Relaxed structures from a DFT study of Hf on Ga's site next to interstitial H in Ga2O3 (C2/m)

They can include metastable forms and reference structures, such as a clean host or a free molecule. Learned potentials proposed many of the starting structures, and made any amorphous part.

A periodic cell (Ga67HHfO102, charge +2), relaxed in HSE06:
171
Lattice="-3.3664 -4.563 -11.2802 -1.3865 -12.168 5.6401 -10.8923 6.084 -5.6401" pbc="T T T"
Ga -13.566 1.524 -15.249
O -13.086 -4.57 -13.492
O -13.109 -1.517 -13.48
O -13.083 1.538 -13.482
Ga -10.188 -3.047 -12.94
Ga -10.182 -0.007 -12.942
O -9.209 -4.576 -12.642
O -9.199 -1.527 -12.649
Ga -13.445 -6.085 -12.335
Ga -13.398 -3.053 -12.333
Ga -13.392 0.018 -12.324
O -5.407 -4.559 -11.67
O -11.549 -6.089 -11.646
O -11.538 -3.037 -11.647
O -11.529 0.005 -11.646
O -13.616 -7.607 -10.923
O -7.44 -6.115 -10.898
O -13.599 -4.564 -10.928
O -7.456 -3.055 -10.924
O -13.596 -1.518 -10.927
Ga -11.738 -7.606 -10.253
Ga -5.526 -6.002 -10.329
Ga -11.738 -10.669 -10.245
Ga -11.73 -4.549 -10.248
Ga -5.574 -3.021 -10.228
Ga -11.703 -1.52 -10.236
Ga -11.717 1.522 -10.224
O -9.814 -7.608 -9.883
O -3.673 -6.094 -9.877
O -9.818 -4.527 -9.926
O -9.792 -1.511 -9.913
O -9.803 1.517 -9.913
Ga -8.866 -9.17 -9.71
Ga -8.866 -6.046 -9.712
Ga -8.802 -3.023 -9.631
Ga -8.804 0.005 -9.618
O -12.055 -12.177 -9.068
O -12.07 -9.139 -9.103
O -12.071 -6.075 -9.104
O -5.902 -4.57 -9.093
O -12.056 -3.037 -9.077
O -5.923 -1.517 -9.071
O -12.056 -0.002 -9.083
O -12.04 3.045 -9.062
O -5.926 -7.603 -8.953
H -6.884 -7.606 -8.866
O -8.342 -12.187 -7.857
O -8.327 -9.152 -7.927
O -8.329 -6.058 -7.928
O -8.341 -3.022 -7.856
O -8.349 0.014 -7.845
Ga -5.453 -13.689 -7.3
Ga -5.457 -10.655 -7.316
Ga -11.695 -9.173 -7.328
Ga -11.695 -6.042 -7.329
Ga -5.461 -4.553 -7.313
Ga -11.588 -3.042 -7.304
Ga -5.462 -1.516 -7.296
Ga -11.571 -0.009 -7.322
Ga -11.585 3.039 -7.289
O -10.733 -7.607 -7.055
Ga -5.296 -7.601 -7.116
O -4.468 -12.167 -7.019
O -10.592 -10.627 -7.03
O -4.422 -9.161 -7.012
O -4.42 -6.042 -7.006
O -10.599 -4.584 -7.034
O -4.477 -3.039 -7.012
O -10.594 -1.528 -7.015
O -10.608 1.518 -6.993
O -10.609 4.563 -6.997
Ga -8.677 -13.711 -6.695
Ga -8.684 -10.721 -6.682
Hf -8.76 -7.604 -6.684
Ga -8.692 -4.487 -6.682
Ga -2.572 -3.037 -6.674
Ga -8.685 -1.497 -6.688
Ga -8.687 1.522 -6.673
O -6.798 -13.687 -6.001
O -6.809 -10.62 -6.018
O -12.957 -9.132 -5.986
O -6.745 -7.601 -5.977
O -12.963 -6.077 -5.995
O -6.812 -4.588 -6.017
O -6.804 -1.523 -5.999
O -6.799 1.521 -5.994
O -8.845 -12.168 -5.28
O -2.704 -4.56 -5.271
O -8.852 -3.039 -5.281
O -2.718 -1.525 -5.271
O -8.855 0.007 -5.275
O -8.851 3.041 -5.271
O -8.858 -9.155 -5.238
O -8.861 -6.05 -5.242
Ga -6.953 -12.176 -4.586
Ga -13.108 -7.608 -4.591
Ga -6.956 -3.025 -4.592
Ga -6.961 0.005 -4.587
Ga -6.958 3.036 -4.585
Ga -6.926 -9.153 -4.534
Ga -6.926 -6.054 -4.539
O -5.052 -15.213 -4.268
O -5.045 -12.168 -4.275
O -5.023 -9.126 -4.278
O -11.17 -7.602 -4.301
O -5.023 -6.09 -4.266
O -11.194 -4.549 -4.28
O -5.046 -3.051 -4.264
O -11.188 -1.514 -4.277
O -5.049 -0.009 -4.26
O -11.197 1.535 -4.24
Ga -4.061 -13.692 -3.976
Ga -4.042 -10.657 -3.984
Ga -4.022 -7.611 -3.971
Ga -4.043 -4.562 -3.976
Ga -10.2 -3.033 -3.98
Ga -4.061 -1.528 -3.976
Ga -10.195 0.002 -3.977
Ga -10.175 3.044 -3.975
Ga -10.227 -9.136 -3.939
Ga -10.231 -6.062 -3.943
O -7.289 -10.659 -3.424
O -7.29 -7.601 -3.435
O -7.29 -4.546 -3.43
O -7.302 -1.52 -3.437
O -7.298 1.519 -3.427
O -3.595 -13.691 -2.201
O -3.589 -10.658 -2.208
O -9.741 -9.123 -2.187
O -3.585 -7.616 -2.202
O -9.742 -6.083 -2.191
O -3.591 -4.563 -2.194
O -9.737 -3.043 -2.208
O -3.589 -1.533 -2.198
O -3.587 1.514 -2.218
Ga -6.846 -4.555 -1.654
Ga -6.849 -1.522 -1.668
Ga -6.839 -10.647 -1.641
Ga -6.84 -7.602 -1.647
O -5.857 -12.17 -1.365
O -5.848 -9.123 -1.381
O -5.849 -6.075 -1.372
O -11.989 -4.56 -1.374
O -5.854 -3.039 -1.345
Ga -3.933 -9.139 -1.051
Ga -3.936 -6.104 -1.071
Ga -3.941 -3.046 -1.052
Ga -3.934 0.006 -1.079
Ga -3.956 -12.171 -1.042
Ga -10.08 -7.604 -1.031
Ga -10.082 -4.556 -1.042
O -2.041 -9.131 -0.366
O -8.191 -7.608 -0.362
O -2.038 -6.093 -0.392
O -8.189 -4.565 -0.363
O -2.027 -3.045 -0.31
O -4.105 -10.643 0.357
O -4.092 -7.597 0.355
O -10.253 -6.095 0.366
O -4.075 -4.539 0.381
Ga -2.157 -4.65 0.948
Ga -2.219 -10.644 1.045
Ga -2.207 -7.63 1.046
O -6.433 -9.136 1.365
O -6.454 -6.124 1.35
Ga -5.448 -10.656 1.65
Ga -5.436 -7.628 1.647
O -2.535 -12.171 2.197
O -2.556 -9.13 2.207
O -2.534 -6.079 2.185
Ga -2.069 -12.163 3.962

A periodic cell (Ga67HHfO102), relaxed in HSE06:
171
Lattice="-3.3664 -4.563 -11.2802 -1.3865 -12.168 5.6401 -10.8923 6.084 -5.6401" pbc="T T T"
Ga -13.534 1.53 -15.259
O -13.095 -4.571 -13.494
O -13.131 -1.522 -13.485
O -13.081 1.532 -13.481
Ga -10.229 -0.034 -12.954
Ga -10.21 -3.063 -12.944
O -9.217 -4.577 -12.658
O -9.229 -1.544 -12.647
Ga -13.451 -6.081 -12.334
Ga -13.422 -3.058 -12.324
Ga -13.423 0.012 -12.323
O -11.578 -6.074 -11.662
O -5.401 -4.566 -11.64
O -11.554 -3.045 -11.649
O -11.559 -0.015 -11.643
O -13.625 -7.608 -10.923
O -7.443 -6.084 -10.935
O -13.605 -4.562 -10.919
O -7.47 -3.059 -10.904
O -13.612 -1.52 -10.913
Ga -11.702 -10.647 -10.255
Ga -11.781 -7.607 -10.24
Ga -5.538 -6.079 -10.249
Ga -11.708 -4.57 -10.242
Ga -5.568 -3.052 -10.225
Ga -11.722 -1.522 -10.233
Ga -11.711 1.527 -10.232
O -9.928 -7.607 -9.97
O -3.623 -6.069 -9.931
O -9.801 -4.596 -9.931
O -9.81 -1.536 -9.91
O -9.795 1.523 -9.912
Ga -8.796 -9.063 -9.642
Ga -8.796 -6.151 -9.643
Ga -8.83 -3.071 -9.611
Ga -8.837 -0.013 -9.608
O -12.053 -12.176 -9.092
O -12.111 -9.149 -9.088
O -5.729 -7.605 -9.085
O -12.113 -6.067 -9.081
O -5.895 -4.572 -9.071
O -12.059 -3.04 -9.082
O -5.903 -1.529 -9.067
O -12.048 0.007 -9.079
O -12.045 3.048 -9.082
H -7.941 -7.608 -8.867
O -8.373 -12.252 -7.833
O -8.411 -9.425 -7.841
O -8.412 -5.79 -7.842
O -8.371 -2.964 -7.838
O -8.35 0.028 -7.846
Ga -5.459 -13.697 -7.291
Ga -5.468 -10.66 -7.29
Ga -11.65 -9.164 -7.325
Ga -5.3 -7.605 -7.312
Ga -11.649 -6.049 -7.319
Ga -5.466 -4.55 -7.29
Ga -11.628 -3.011 -7.302
Ga -5.457 -1.518 -7.29
Ga -11.6 0.016 -7.301
Ga -11.585 3.048 -7.311
O -10.658 -7.606 -7.089
O -4.472 -12.176 -7.008
O -10.659 -10.676 -6.99
O -4.435 -9.169 -6.992
O -4.431 -6.041 -6.991
O -10.662 -4.535 -6.987
O -4.466 -3.036 -7.006
O -10.619 -1.504 -7.007
O -10.599 1.528 -7.025
O -10.595 4.565 -7.032
Hf -8.601 -7.607 -6.944
Ga -8.699 -13.752 -6.679
Ga -2.558 -3.037 -6.68
Ga -8.699 -1.467 -6.685
Ga -8.688 1.543 -6.69
Ga -8.741 -10.791 -6.627
Ga -8.743 -4.423 -6.629
O -6.712 -7.606 -6.072
O -6.8 -13.707 -5.99
O -6.794 -10.682 -5.976
O -12.946 -9.122 -5.998
O -12.951 -6.08 -5.996
O -6.793 -4.531 -5.978
O -6.799 -1.511 -5.996
O -6.798 1.524 -6.002
O -8.864 -12.201 -5.252
O -8.832 -9.131 -5.281
O -8.833 -6.082 -5.283
O -2.704 -4.554 -5.274
O -8.865 -3.016 -5.255
O -2.714 -1.515 -5.275
O -8.848 0.001 -5.281
O -8.847 3.041 -5.288
Ga -6.945 -12.185 -4.579
Ga -6.952 -9.161 -4.58
Ga -13.099 -7.602 -4.595
Ga -6.955 -6.048 -4.579
Ga -6.946 -3.026 -4.581
Ga -6.958 0.002 -4.59
Ga -6.955 3.039 -4.604
O -5.038 -15.213 -4.261
O -5.037 -12.167 -4.254
O -5.045 -9.132 -4.264
O -11.174 -7.609 -4.313
O -5.046 -6.078 -4.273
O -11.187 -4.571 -4.27
O -5.037 -3.036 -4.265
O -11.194 -1.521 -4.268
O -5.046 0.005 -4.269
O -11.156 1.509 -4.297
Ga -4.06 -13.691 -3.969
Ga -4.043 -10.647 -3.974
Ga -10.185 -9.126 -3.991
Ga -4.063 -7.604 -3.976
Ga -10.189 -6.09 -3.997
Ga -4.051 -4.56 -3.983
Ga -10.222 -3.043 -3.967
Ga -4.054 -1.513 -3.978
Ga -10.19 -0.01 -3.983
Ga -10.194 3.041 -3.991
O -7.275 -7.605 -3.469
O -7.303 -10.662 -3.423
O -7.302 -4.546 -3.424
O -7.296 -1.517 -3.431
O -7.304 1.52 -3.438
O -3.597 -13.685 -2.196
O -3.601 -10.641 -2.194
O -9.73 -9.116 -2.217
O -3.603 -7.603 -2.2
O -9.737 -6.091 -2.225
O -3.587 -4.568 -2.214
O -9.749 -3.044 -2.204
O -3.583 -1.528 -2.212
O -3.598 1.486 -2.202
Ga -6.839 -10.646 -1.651
Ga -6.84 -7.6 -1.679
Ga -6.849 -1.53 -1.65
Ga -6.842 -4.557 -1.647
O -5.854 -12.166 -1.365
O -5.856 -9.121 -1.379
O -5.852 -6.082 -1.39
O -11.991 -4.568 -1.373
O -5.843 -3.042 -1.373
Ga -10.072 -7.6 -1.053
Ga -10.079 -4.575 -1.063
Ga -3.92 -3.048 -1.058
Ga -3.947 -12.164 -1.038
Ga -3.948 -9.119 -1.034
Ga -3.941 -6.08 -1.042
Ga -3.937 -0.027 -1.038
O -2.065 -9.111 -0.353
O -8.18 -7.608 -0.381
O -2.044 -6.082 -0.362
O -8.21 -4.579 -0.387
O -2.031 -3.042 -0.377
O -10.234 -6.092 0.344
O -4.081 -4.566 0.341
O -4.105 -10.642 0.371
O -4.109 -7.594 0.376
Ga -2.18 -4.569 1.03
Ga -2.213 -10.644 1.051
Ga -2.22 -7.602 1.055
O -6.432 -6.054 1.347
O -6.433 -9.119 1.367
Ga -5.449 -10.639 1.666
Ga -5.462 -7.58 1.671
O -2.541 -12.169 2.204
O -2.543 -9.129 2.213
O -2.533 -6.076 2.209
Ga -2.085 -12.171 3.978

A periodic cell (Ga67HHfO102, charge +2), relaxed in DD-r2SCAN (26.5% exact exchange):
171
Lattice="-3.3153 -4.5262 -11.2031 -1.3831 -12.0698 5.6015 -10.7797 6.0349 -5.6015" pbc="T T T"
Ga -13.405 1.513 -15.143
O -12.929 -4.533 -13.399
O -12.953 -1.503 -13.387
O -12.925 1.528 -13.389
Ga -10.074 -3.022 -12.851
Ga -10.068 -0.008 -12.853
O -9.098 -4.539 -12.557
O -9.087 -1.514 -12.565
Ga -13.294 -6.036 -12.25
Ga -13.248 -3.028 -12.248
Ga -13.241 0.02 -12.239
O -11.416 -6.04 -11.562
O -5.332 -4.521 -11.584
O -11.405 -3.011 -11.564
O -11.397 0.006 -11.562
O -13.471 -7.545 -10.852
O -13.455 -4.526 -10.857
O -7.369 -3.03 -10.852
O -13.452 -1.505 -10.857
O -7.352 -6.065 -10.825
Ga -5.457 -5.955 -10.254
Ga -11.612 -10.584 -10.176
Ga -11.611 -7.544 -10.183
Ga -11.604 -4.51 -10.179
Ga -5.504 -2.997 -10.159
Ga -11.577 -1.506 -10.167
Ga -11.59 1.511 -10.154
O -9.712 -4.486 -9.856
O -9.706 -7.546 -9.809
O -3.621 -6.044 -9.806
O -9.685 -1.497 -9.842
O -9.695 1.505 -9.842
Ga -8.765 -9.099 -9.645
Ga -8.765 -5.993 -9.648
Ga -8.697 -2.996 -9.564
Ga -8.699 0.006 -9.552
O -11.935 -12.079 -9.005
O -11.949 -9.066 -9.043
O -11.951 -6.025 -9.044
O -5.837 -4.532 -9.029
O -11.936 -3.01 -9.014
O -5.859 -1.505 -9.009
O -11.935 -0.001 -9.019
O -11.919 3.021 -8.998
O -5.857 -7.541 -8.893
H -6.81 -7.543 -8.806
O -8.225 -9.085 -7.877
O -8.228 -6.001 -7.878
O -8.242 -12.089 -7.804
O -8.24 -2.996 -7.802
O -8.248 0.014 -7.791
Ga -5.392 -13.579 -7.251
Ga -5.396 -10.57 -7.265
Ga -11.583 -9.101 -7.28
Ga -11.583 -5.99 -7.281
Ga -5.401 -4.514 -7.263
Ga -11.471 -3.016 -7.255
Ga -11.455 -0.009 -7.271
Ga -5.403 -1.502 -7.247
Ga -11.469 3.015 -7.239
Ga -5.232 -7.539 -7.07
O -4.41 -12.069 -6.973
O -10.48 -10.54 -6.986
O -4.365 -9.089 -6.967
O -10.63 -7.545 -7.012
O -4.363 -5.989 -6.961
O -10.487 -4.547 -6.989
O -4.42 -3.012 -6.966
O -10.48 -1.515 -6.97
O -10.494 4.526 -6.952
O -10.494 1.506 -6.947
Ga -8.581 -13.6 -6.647
Ga -8.59 -10.634 -6.637
Hf -8.667 -7.542 -6.643
Ga -8.598 -4.449 -6.637
Ga -2.535 -3.01 -6.626
Ga -8.59 -1.484 -6.641
Ga -8.592 1.51 -6.627
O -6.72 -13.576 -5.956
O -6.73 -10.536 -5.972
O -6.733 -4.549 -5.972
O -6.726 -1.51 -5.955
O -12.823 -9.058 -5.939
O -6.665 -7.539 -5.934
O -12.829 -6.026 -5.947
O -6.721 1.509 -5.949
O -8.755 -12.07 -5.247
O -8.766 -9.086 -5.206
O -8.77 -5.995 -5.21
O -2.672 -4.522 -5.238
O -8.762 -3.013 -5.248
O -2.687 -1.512 -5.237
O -8.765 0.008 -5.242
O -8.76 3.017 -5.239
Ga -6.88 -12.077 -4.555
Ga -12.977 -7.545 -4.559
Ga -6.883 -3 -4.562
Ga -6.889 0.005 -4.556
Ga -6.886 3.011 -4.555
Ga -6.854 -9.079 -4.504
Ga -6.854 -6.004 -4.51
O -11.057 -7.539 -4.269
O -4.998 -15.089 -4.235
O -4.991 -12.069 -4.242
O -4.969 -9.052 -4.246
O -4.969 -6.041 -4.234
O -11.082 -4.51 -4.247
O -4.993 -3.026 -4.231
O -11.076 -1.5 -4.244
O -4.996 -0.009 -4.227
O -11.084 1.524 -4.207
Ga -3.991 -10.57 -3.955
Ga -10.091 -3.006 -3.952
Ga -4.009 -13.58 -3.947
Ga -10.118 -9.062 -3.913
Ga -3.971 -7.549 -3.942
Ga -10.121 -6.011 -3.916
Ga -3.992 -4.525 -3.947
Ga -4.011 -1.515 -3.947
Ga -10.086 0.003 -3.949
Ga -10.064 3.021 -3.946
O -7.222 -10.573 -3.4
O -7.222 -7.539 -3.412
O -7.223 -4.508 -3.407
O -7.235 -1.508 -3.414
O -7.231 1.507 -3.403
O -3.546 -13.579 -2.185
O -3.542 -10.571 -2.192
O -9.636 -9.049 -2.173
O -3.539 -7.554 -2.186
O -9.637 -6.033 -2.176
O -3.544 -4.525 -2.178
O -9.631 -3.018 -2.193
O -3.542 -1.52 -2.182
O -3.541 1.502 -2.202
Ga -6.786 -1.51 -1.657
Ga -6.777 -10.559 -1.631
Ga -6.777 -7.539 -1.637
Ga -6.782 -4.517 -1.644
O -5.797 -12.07 -1.358
O -5.788 -9.048 -1.375
O -5.789 -6.025 -1.364
O -11.87 -4.523 -1.367
O -5.794 -3.013 -1.336
Ga -3.894 -6.053 -1.061
Ga -3.892 0.007 -1.068
Ga -3.916 -12.072 -1.032
Ga -3.893 -9.064 -1.043
Ga -9.981 -7.543 -1.024
Ga -9.982 -4.519 -1.034
Ga -3.899 -3.02 -1.043
O -2.018 -9.056 -0.36
O -8.11 -7.547 -0.357
O -2.015 -6.043 -0.383
O -8.107 -4.527 -0.357
O -2.005 -3.019 -0.304
O -4.07 -10.555 0.352
O -4.056 -7.534 0.35
O -10.16 -6.046 0.359
O -4.039 -4.501 0.377
Ga -2.14 -4.609 0.946
Ga -2.202 -10.557 1.039
Ga -2.189 -7.567 1.039
O -6.399 -6.077 1.343
O -6.377 -9.063 1.359
Ga -5.394 -10.57 1.64
Ga -5.382 -7.568 1.637
O -2.523 -12.072 2.184
O -2.543 -9.054 2.193
O -2.521 -6.029 2.172
Ga -2.061 -12.064 3.937

A periodic cell (Ga67HHfO102), relaxed in DD-r2SCAN (26.5% exact exchange):
171
Lattice="-3.3153 -4.5262 -11.2031 -1.3831 -12.0698 5.6015 -10.7797 6.0349 -5.6015" pbc="T T T"
Ga -13.37 1.518 -15.153
O -12.936 -4.535 -13.401
O -12.975 -1.509 -13.393
O -12.921 1.52 -13.389
Ga -10.091 -3.04 -12.855
Ga -10.112 -0.034 -12.866
O -9.102 -4.541 -12.573
O -9.114 -1.532 -12.562
Ga -13.3 -6.033 -12.249
Ga -13.268 -3.034 -12.239
Ga -13.268 0.013 -12.237
O -11.444 -6.027 -11.578
O -5.324 -4.529 -11.557
O -11.418 -3.021 -11.566
O -11.422 -0.015 -11.559
O -13.48 -7.547 -10.853
O -7.352 -6.037 -10.862
O -13.457 -4.526 -10.848
O -7.379 -3.037 -10.831
O -13.464 -1.509 -10.843
Ga -11.574 -10.562 -10.187
Ga -11.653 -7.546 -10.172
Ga -5.465 -6.031 -10.177
Ga -11.579 -4.534 -10.173
Ga -5.495 -3.028 -10.154
Ga -11.591 -1.511 -10.164
Ga -11.58 1.513 -10.162
O -9.817 -7.546 -9.901
O -3.568 -6.019 -9.861
O -9.692 -4.559 -9.863
O -9.698 -1.526 -9.839
O -9.684 1.508 -9.842
Ga -8.691 -8.992 -9.578
Ga -8.691 -6.101 -9.579
Ga -8.721 -3.049 -9.543
Ga -8.729 -0.016 -9.54
O -11.93 -12.077 -9.029
O -11.987 -9.076 -9.028
O -5.653 -7.544 -9.018
O -11.989 -6.019 -9.02
O -5.826 -4.536 -9.008
O -11.935 -3.017 -9.019
O -5.835 -1.517 -9.004
O -11.923 0.005 -9.016
O -11.92 3.022 -9.019
H -7.849 -7.547 -8.809
O -8.269 -12.155 -7.779
O -8.305 -9.359 -7.794
O -8.306 -5.734 -7.795
O -8.267 -2.939 -7.783
O -8.246 0.027 -7.792
Ga -11.532 -9.091 -7.276
Ga -5.229 -7.543 -7.259
Ga -11.531 -6 -7.27
Ga -11.508 -2.987 -7.253
Ga -11.48 0.015 -7.251
Ga -11.464 3.022 -7.261
Ga -5.398 -13.587 -7.241
Ga -5.408 -10.575 -7.241
Ga -5.405 -4.513 -7.24
Ga -5.395 -1.506 -7.24
O -4.414 -12.079 -6.962
O -10.547 -7.546 -7.044
O -4.407 -3.011 -6.96
O -10.501 -1.492 -6.961
O -10.48 1.515 -6.98
O -10.478 4.527 -6.987
O -10.541 -10.59 -6.944
O -4.374 -9.099 -6.944
Hf -8.501 -7.546 -6.905
O -4.371 -5.988 -6.943
O -10.544 -4.498 -6.941
Ga -8.6 -13.642 -6.63
Ga -8.643 -10.705 -6.58
Ga -8.645 -4.388 -6.582
Ga -2.518 -3.013 -6.633
Ga -8.6 -1.455 -6.637
Ga -8.589 1.53 -6.643
O -12.808 -9.049 -5.953
O -6.627 -7.545 -6.023
O -12.813 -6.03 -5.951
O -6.717 1.512 -5.957
O -6.72 -13.598 -5.944
O -6.715 -10.598 -5.931
O -6.714 -4.494 -5.933
O -6.719 -1.498 -5.949
O -8.738 -9.062 -5.251
O -8.74 -6.029 -5.253
O -8.753 3.016 -5.256
O -8.77 -12.106 -5.218
O -2.668 -4.518 -5.24
O -8.771 -2.989 -5.221
O -2.679 -1.503 -5.242
O -8.753 0.002 -5.247
Ga -6.876 -9.087 -4.55
Ga -12.966 -7.541 -4.564
Ga -6.882 0.002 -4.558
Ga -6.88 3.015 -4.573
Ga -6.871 -12.088 -4.547
Ga -6.878 -6 -4.549
Ga -6.871 -3.001 -4.549
O -11.059 -7.549 -4.281
O -11.04 1.496 -4.266
O -4.981 -15.091 -4.229
O -4.982 -12.069 -4.221
O -4.988 -9.058 -4.231
O -4.988 -6.03 -4.239
O -11.073 -4.534 -4.239
O -4.981 -3.011 -4.231
O -11.08 -1.508 -4.236
O -4.989 0.006 -4.236
Ga -10.074 -9.054 -3.964
Ga -10.079 -6.042 -3.971
Ga -3.998 -4.523 -3.955
Ga -10.078 -0.011 -3.955
Ga -10.082 3.016 -3.964
Ga -4.007 -13.58 -3.94
Ga -3.989 -10.562 -3.946
Ga -4.008 -7.543 -3.947
Ga -10.111 -3.018 -3.939
Ga -4.001 -1.5 -3.949
O -7.233 -10.576 -3.399
O -7.206 -7.543 -3.446
O -7.231 -4.51 -3.4
O -7.226 -1.504 -3.405
O -7.233 1.509 -3.413
O -3.548 -13.575 -2.18
O -3.552 -10.555 -2.178
O -9.622 -9.043 -2.203
O -3.553 -7.542 -2.185
O -9.63 -6.043 -2.211
O -3.537 -4.532 -2.198
O -9.643 -3.02 -2.189
O -3.533 -1.516 -2.195
O -3.548 1.473 -2.185
Ga -6.775 -7.539 -1.668
Ga -6.774 -10.56 -1.64
Ga -6.776 -4.521 -1.637
Ga -6.783 -1.519 -1.638
O -5.791 -12.068 -1.357
O -5.793 -9.047 -1.372
O -5.789 -6.033 -1.384
O -11.871 -4.532 -1.367
O -5.779 -3.018 -1.366
Ga -9.979 -4.539 -1.056
Ga -3.903 -12.066 -1.029
Ga -3.905 -9.045 -1.026
Ga -9.971 -7.539 -1.047
Ga -3.896 -6.031 -1.033
Ga -3.875 -3.024 -1.049
Ga -3.892 -0.027 -1.029
O -8.097 -7.547 -0.376
O -2.019 -6.034 -0.356
O -8.127 -4.542 -0.381
O -2.004 -3.018 -0.37
O -2.039 -9.038 -0.346
O -10.137 -6.043 0.337
O -4.041 -4.529 0.337
O -4.067 -10.556 0.365
O -4.07 -7.533 0.37
Ga -2.193 -10.559 1.044
Ga -2.198 -7.541 1.048
Ga -2.158 -4.533 1.024
O -6.374 -6.007 1.337
O -6.374 -9.045 1.361
Ga -5.392 -10.552 1.657
Ga -5.405 -7.518 1.662
O -2.525 -12.072 2.189
O -2.528 -9.055 2.198
O -2.516 -6.028 2.194
Ga -2.074 -12.073 3.951

A periodic cell (Ga67HHfO102, charge +2), relaxed in r2SCAN:
171
Lattice="-3.3555 -4.5596 -11.2827 -1.3864 -12.1589 5.6413 -10.8701 6.0794 -5.6413" pbc="T T T"
Ga -13.528 1.524 -15.249
O -13.037 -4.566 -13.494
O -13.061 -1.514 -13.482
O -13.034 1.539 -13.484
Ga -10.168 -3.044 -12.945
Ga -10.162 -0.007 -12.947
O -9.174 -1.525 -12.656
O -9.185 -4.572 -12.648
Ga -13.413 -6.08 -12.338
Ga -13.366 -3.05 -12.336
Ga -13.359 0.019 -12.327
O -5.388 -4.552 -11.664
O -11.519 -6.084 -11.642
O -11.508 -3.034 -11.643
O -11.499 0.006 -11.642
O -13.589 -7.6 -10.931
O -7.423 -6.109 -10.906
O -13.573 -4.559 -10.936
O -7.44 -3.052 -10.931
O -13.57 -1.516 -10.936
Ga -11.714 -7.6 -10.255
Ga -5.512 -6 -10.325
Ga -11.715 -10.661 -10.247
Ga -11.707 -4.545 -10.25
Ga -5.56 -3.019 -10.231
Ga -11.679 -1.517 -10.238
Ga -11.692 1.522 -10.225
O -9.795 -7.601 -9.877
O -3.661 -6.089 -9.873
O -9.8 -4.52 -9.922
O -9.772 -1.508 -9.909
O -9.782 1.516 -9.91
Ga -8.844 -9.165 -9.713
Ga -8.844 -6.038 -9.716
Ga -8.775 -3.018 -9.629
Ga -8.779 0.006 -9.617
O -12.048 -12.168 -9.07
O -12.061 -9.132 -9.107
O -12.062 -6.07 -9.107
O -5.904 -4.566 -9.094
O -12.048 -3.033 -9.079
O -5.925 -1.516 -9.074
O -12.048 -0.002 -9.084
O -12.033 3.043 -9.063
O -5.914 -7.597 -8.956
H -6.876 -7.599 -8.863
O -8.306 -12.176 -7.858
O -8.294 -9.146 -7.932
O -8.297 -6.051 -7.933
O -8.304 -3.02 -7.856
O -8.312 0.014 -7.846
Ga -5.444 -13.678 -7.305
Ga -5.448 -10.648 -7.319
Ga -11.68 -9.168 -7.332
Ga -11.68 -6.035 -7.333
Ga -5.453 -4.547 -7.317
Ga -11.569 -3.039 -7.309
Ga -5.455 -1.513 -7.301
Ga -11.552 -0.009 -7.325
Ga -11.566 3.038 -7.293
O -10.716 -7.601 -7.061
Ga -5.283 -7.594 -7.115
O -4.454 -12.157 -7.025
O -10.569 -10.617 -7.037
O -4.408 -9.156 -7.02
O -4.405 -6.034 -7.013
O -10.576 -4.58 -7.041
O -4.464 -3.035 -7.017
O -10.569 -1.526 -7.021
O -10.583 1.517 -6.999
O -10.584 4.56 -7.004
Ga -8.657 -13.699 -6.695
Ga -8.666 -10.709 -6.684
Hf -8.745 -7.598 -6.697
Ga -8.673 -4.485 -6.683
Ga -2.563 -3.033 -6.675
Ga -8.665 -1.496 -6.688
Ga -8.667 1.521 -6.675
O -6.779 -13.676 -5.997
O -6.79 -10.612 -6.013
O -12.928 -9.124 -5.979
O -6.729 -7.595 -5.974
O -12.934 -6.071 -5.987
O -6.794 -4.584 -6.012
O -6.785 -1.521 -5.994
O -6.78 1.52 -5.989
O -8.83 -12.159 -5.286
O -8.846 -6.044 -5.25
O -2.7 -4.556 -5.277
O -8.837 -3.035 -5.287
O -2.715 -1.523 -5.277
O -8.839 0.008 -5.281
O -8.834 3.039 -5.279
O -8.842 -9.148 -5.247
Ga -6.939 -12.166 -4.586
Ga -13.083 -7.601 -4.589
Ga -6.942 -3.023 -4.593
Ga -6.948 0.005 -4.587
Ga -6.944 3.034 -4.586
Ga -6.915 -9.144 -4.536
Ga -6.915 -6.051 -4.542
O -5.041 -15.2 -4.263
O -5.035 -12.158 -4.27
O -5.014 -9.118 -4.275
O -11.15 -7.595 -4.296
O -5.014 -6.086 -4.263
O -11.173 -4.545 -4.276
O -5.037 -3.048 -4.259
O -11.167 -1.512 -4.272
O -5.04 -0.009 -4.255
O -11.175 1.535 -4.234
Ga -4.046 -13.68 -3.973
Ga -4.028 -10.647 -3.981
Ga -4.008 -7.605 -3.968
Ga -4.029 -4.558 -3.974
Ga -10.175 -3.029 -3.977
Ga -4.047 -1.526 -3.973
Ga -10.169 0.002 -3.975
Ga -10.147 3.043 -3.972
Ga -10.201 -9.129 -3.939
Ga -10.204 -6.057 -3.942
O -7.291 -10.65 -3.425
O -7.293 -7.595 -3.435
O -7.293 -4.542 -3.432
O -7.304 -1.519 -3.438
O -7.3 1.518 -3.427
O -3.568 -13.679 -2.2
O -3.563 -10.649 -2.207
O -9.703 -9.116 -2.189
O -3.56 -7.609 -2.202
O -9.704 -6.078 -2.192
O -3.566 -4.559 -2.195
O -9.7 -3.04 -2.208
O -3.563 -1.531 -2.198
O -3.562 1.514 -2.217
Ga -6.831 -7.595 -1.65
Ga -6.836 -4.55 -1.658
Ga -6.84 -1.521 -1.671
Ga -6.831 -10.637 -1.645
O -5.844 -12.159 -1.371
O -5.834 -9.115 -1.387
O -5.835 -6.07 -1.376
O -11.964 -4.556 -1.379
O -5.84 -3.036 -1.347
Ga -3.924 -9.131 -1.051
Ga -3.926 -6.097 -1.07
Ga -3.93 -3.043 -1.054
Ga -3.923 0.007 -1.077
Ga -3.947 -12.161 -1.041
Ga -10.059 -7.599 -1.034
Ga -10.061 -4.553 -1.043
O -2.034 -9.124 -0.36
O -8.172 -7.602 -0.357
O -2.03 -6.09 -0.384
O -8.169 -4.561 -0.357
O -2.02 -3.041 -0.305
O -4.101 -10.634 0.353
O -4.087 -7.59 0.35
O -10.238 -6.089 0.359
O -4.07 -4.535 0.376
Ga -2.217 -10.635 1.048
Ga -2.204 -7.622 1.046
Ga -2.154 -4.642 0.955
O -6.424 -9.129 1.371
O -6.447 -6.121 1.356
Ga -5.434 -10.648 1.655
Ga -5.421 -7.623 1.651
O -2.551 -12.161 2.2
O -2.569 -9.121 2.208
O -2.547 -6.073 2.186
Ga -2.072 -12.153 3.962
